Simulation summary

Formula; Symmetry; System; Method; Result
K₂Sn(SH)₆; R-3; -; r2SCAN+rVV10 shifted to the HSE06 gap; "threshold energy for direct absorption of 1 per micrometer 3.24 eV; computed onset energy in excess of the band gap E_g 0.11 eV; threshold energy for direct absorption of 10 per micrometer 4.10 eV; direct absorption coefficient at 589 nm 0.00 per μm; maximum theoretical PV efficiency for a 0.5-micrometer-thick absorber (direct absorption only) 2.4 %"
PbN2Cl2; C2/m; -; r2SCAN + SOC; E_g (r2SCAN+SOC) 2.91 eV
La2Cl3; C2/m; -; r2SCAN+rVV10; E_form -2.27 eV per atom
PtBi₃; P2₁/m; -; r2SCAN+rVV10; "unscreened plasma energy of the conduction electrons 5.10 eV; lowest unscreened intraband plasma energy over electric-field directions 3.46 eV; lowest volume plasmon energy E_p 14.84 eV; localized surface plasmon resonance quality factor −ε_1/ε_2 at 633 nm 0.40; fraction of incident sunlight absorbed by an opaque specimen 34 %; light transmittance τ_v of a 10 nm layer 20 %"
CdSn₂Cl₆; C2/m; -; r2SCAN+rVV10; "energy above the convex hull 3 meV per atom; E_coh 3.08 eV per atom; D_calc 4.13 g cm⁻³; ΔH_f (incl. SOC) -1.277 eV per atom"
YTi₂Ge₂; I4/mmm; -; r²SCAN; "4d orbital population per Y atom (occupied states) 2.1; barycentre of the filled part of the Y 4d band referenced to the Fermi energy -2.32 eV; 3d orbital population per Ti atom (occupied states) 2.9; barycentre of the filled part of the Ti 3d band referenced to the Fermi energy -1.55 eV; 4s orbital population per Ge atom (occupied states) 1.3; barycentre of the filled part of the Ge 4s band referenced to the Fermi energy -9.06 eV"
C₁₂H₁₆Cl₂N₄Ni; P2₁/c; -; r2SCAN+rVV10 shifted to the HSE06 gap; "index of refraction at 15° to the a-axis for a wavelength of 589 nm 1.69; n_b(589 nm) 1.78; refractive index at 39° from [001] at a wavelength of 589 nm 1.87"
Ba₂CuRuO₆; I4/mmm; 99Ru Mössbauer effect; r²SCAN; "chemical isomer shift of Ru relative to ruthenium metal 0.20 mm/s; Ru quadrupole coupling constant -0.46 mm/s; zz component of the Ru electric-field-gradient tensor in its principal axis system -5.95 ×10²¹ V/m²; asymmetry parameter η of the Ru EFG tensor 0.00"
Tl₂PbI₂Br₂; I4/mmm; -; r2SCAN shifted to the HSE06 gap + SOC; "long-wavelength limit of the optical refractive index n_∞ 2.41; electronic dielectric constant 5.81; index of refraction at 589 nm 2.66; Δn (long-wavelength limit) 0.290; refractive-index anisotropy at 589 nm 0.615; threshold energy for direct absorption of 1 per micrometer 1.62 eV"
Pd6CuAs; I4/mmm; -; r²SCAN; "4d orbital population per Pd atom (occupied states) 9.3; barycentre of the filled part of the Pd 4d band referenced to the Fermi energy -2.66 eV; 3d orbital population per Cu atom (occupied states) 9.8; barycentre of the filled part of the Cu 3d band referenced to the Fermi energy -2.41 eV; 4s orbital population per As atom (occupied states) 1.6; barycentre of the filled part of the As 4s band referenced to the Fermi energy -12.08 eV"
CaMg₂Zn₉; R-3m; -; r²SCAN; "shortest Zn–Zn distance 2.56 Å; shortest Mg–Zn distance 2.98 Å; shortest Ca–Zn distance 3.02 Å"
dilithium naphthalenedicarboxylate; P2₁/c; -; r2SCAN+rVV10; "conduction-band density-of-states effective mass 5.8 m_e; N_C (300 K) 3.5e+20 cm⁻³; gap to the next-higher conduction band 0.00 eV; hole eff. mass 3.5 m_e; m*_DOS,h 8.0 m_e; effective density of states in the valence band at 300 K 5.7e+20 cm⁻³"